{"formula": "TaTiGe2", "sg": "P2/m", "xc": "r2SCAN+SOC", "electronic density of states near the Fermi level (within about 0.2 eV) [states/eV per atom]": 0.467, "⟨vF⟩ [10⁵ m/s]": 4.922}
{"formula": "CV2", "sg": "P-3m1, no. 164", "case": "uniaxial strain ε = -1.2% along [11-20]", "xc": "DFT-LDA", "remark": "doubtful", "⟨vF⟩ [10⁵ m/s]": 2.185}
{"formula": "Ti3Nb2Pd", "sg": "P4/mmm, no. 123", "xc": "DFT (PBEsol)", "length of lattice vector a [Å]": 3.182, "cell length c [Å]": 9.620, "mass per unit volume [g/cc]": 7.429, "mean distance to the closest neighbouring atom [Å]": 2.757}
{"formula": "CuAlSn2O6", "sg": "R3", "case": "at 16 GPa", "xc": "DFT-LDA", "electronic density of states near the Fermi level (within about 0.2 eV) [states/eV per atom]": 0.625}